- Bi2Sb2SeTe5, neutral Bi-on-Sb antisite in a sheet, 20-atom cell: DFT (PBE) height between the outermost atoms 7.500 Å, mean outward shift of the defect site's first shell of neighbours 0.051 Å, largest shift of a host atom 0.080 Å
- In₃GaSe₄ (space group P3m1), neutral V_Ga defect, 32-atom cell, from the pure elements: SevenNet-l3i5+D3(BJ) (machine-learned potential) defect formation energy 1.48 eV